Simulation summary

SrAg<sub>2</sub>PbS<sub>4</sub> in I-42m, #121 by optB86b-vdW (remark: doubtful: it includes the strain energy of another functional's geometry) → enthalpy of formation -0.7 eV per atom
LuGaAl<sub>2</sub>O<sub>6</sub> in R3m, #160 by r2SCAN+D3(BJ) → enthalpy of formation -3.0 eV per atom
MgCd<sub>2</sub>Ti<sub>3</sub>Ru<sub>3</sub>Ir<sub>3</sub> in Imm2, #44 by r2SCAN → enthalpy of formation -0.4 eV per atom
KAg<sub>3</sub>HfSe<sub>4</sub> in P-43m, #215 by PBEsol+SOC → enthalpy of formation -0.7 eV per atom
LiNbIrTl in F-43m, #216 by PET-OMat-S (machine-learned potential) → enthalpy of formation -0.2 eV per atom
Ga<sub>3</sub>AlNP<sub>3</sub> in Pmm2, #25 by r2SCAN → enthalpy of formation -0.4 eV per atom
ZrAu in P4/nmm, #129 by r2SCAN → enthalpy of formation -0.6 eV per atom
CuInSO in C2/m, #12 by TM → enthalpy of formation -0.7 eV per atom
K3Bi3TeS2Se3 in Cm by SCAN (remark: doubtful: it includes the strain energy of another functional's geometry) → enthalpy of formation -0.8 eV per atom
MoVS<sub>4</sub> in P2/m, #10 by rVV10 → enthalpy of formation -0.8 eV per atom
W<sub>6</sub>GeSi<sub>2</sub> in P-62m, #189 by PBEsol → enthalpy of formation 0.0 eV per atom
Y<sub>2</sub>Ir<sub>3</sub>Zn in R-3m, #166 by MACE-MPA-0 (machine-learned potential) → enthalpy of formation -0.7 eV per atom
Ti<sub>2</sub>ZnAl<sub>3</sub> in Cmmm, #65 by HSE06 (remark: doubtful: it includes the strain energy of another functional's geometry) → enthalpy of formation -0.4 eV per atom
I8BrCl3 in P1 by rVV10 → enthalpy of formation -0.5 eV per atom
TaMo2W3 in P4/mmm by optB88-vdW → enthalpy of formation -0.1 eV per atom
SrAlGaTe<sub>4</sub> in I222, #23 by PBEsol → enthalpy of formation -0.8 eV per atom